Compound  System  Functional  Remark  Result
amorphous Si₃N₄, surface groups: 4.3 NH₂/nm² + 4.3 NH/nm²  reaction Ru(chd)(CO)3 → Ru(chd)(CO)2* + CO (Ru(chd)(CO)3 = tricarbonyl(1,3-cyclohexadiene)ruthenium) at a full inhibitor layer of acetylacetone (enol) (bound by Hacac + NH2* → C5H7O2* + NH3; 3.4 per nm²), in-plane cell area 1.16 nm²  rev-vdW-DF2//r2SCAN+rVV10  not checked against measurements; from a constrained structure, not a true saddle; its edge-sharing tetrahedra may be unusually reactive; one patch of a glass that a learned potential made; the slab has a lower form  transition-state energy (relative to the separated reactants) 5.14 eV; activation barrier (from the adsorbed state) 5.69 eV; shift of the transition-state energy by the inhibitor (inhibited less uninhibited surface, each at its best site) 4.26 eV
dissociation of adsorbed Al(CH₃)₃I into adsorbed Al(CH₃)₃ and I on Mo(110)  -  harmonic transition-state theory on RPBE//rev-vdW-DF2  further bonds break past the saddle  log10 of the backward rate constant in s⁻¹ (300 °C, per site at unit coverages) 5.3